Calculated properties

## bare Ta(110), C atom (in C2H6Ga; bonded to 3 H and Ga, and to Ta of the surface) of the adsorbed product of the step GaMe3 → GaMe2* + Me*, coverage 0.81 per nm²
r2SCAN ΔSCF on r2SCAN+rVV10 geometries results
remark: not checked against measurements; the product may have lower forms
core-level C 1s binding-energy shift (relative to C bonded to 3 H and Ga in gaseous GaMe3, after adding the adsorbate-free surface's work function): -1.06 eV
initial-state part of the C 1s shift (relative to C bonded to 3 H and Ga in gaseous GaMe3, after adding the adsorbate-free surface's work function): 1.91 eV
final-state (screening) part of the C 1s shift (relative to C bonded to 3 H and Ga in gaseous GaMe3, after adding the adsorbate-free surface's work function): -2.97 eV

## isolated Cr atom on a suspended pristine 1T-PtS<sub>2</sub> monolayer
RPBE on r2SCAN+rVV10 geometries results
remark: the same calculation in r2SCAN+rVV10 missed its lab check; at its deepest site the atom has taken the place of one Pt, which it pushed off
binding energy (at its deepest site, against the free atom, positive if bound): 2.49 eV

## amorphous indium tungsten zinc oxide (In:W:Zn = 3:1:2 in atomic ratio) with interstitial hydrogen, q = +1, hydroxyl with O–Zn = 2.00 Å and O–In = 2.18 Å, next O at 2.03 Å from H
DFT (r2SCAN) results
remark: a learned potential made the glass; this method's wavenumbers just missed their lab check
harmonic O-H stretch wavenumber: 3612 cm-1
O-H bond length: 0.972 Å
Bader charge of H: 0.59 e

## thermal atomic layer deposition of Ti<sub>5</sub>Si<sub>3</sub> on the Si/Ti-terminated Ti<sub>5</sub>Si<sub>3</sub>(0001) surface using Ti(CH<sub>3</sub>CH(CH<sub>3</sub>)O)_4 followed by SiH<sub>3</sub>N(CH<sub>3</sub>)<sub>2</sub>, doses: 10 Pa for 2 s then 100 Pa for 10 s, with 5 s purges
a mean-field microkinetic model on r2SCAN+rVV10//rev-vdW-DF2 (worse than guessing on published processes) results
remark: this model missed its lab check; the model has no sink for the precursor's carbon, so any that stays limits growth; no growth of Ti5Si3, with solid Si3N4 favoured; that may be false, as this functional puts deposition too far uphill
net Si growth per cycle (300 °C): 0.00 atoms/nm²
net Ti growth per cycle (300 °C): 0.00 atoms/nm²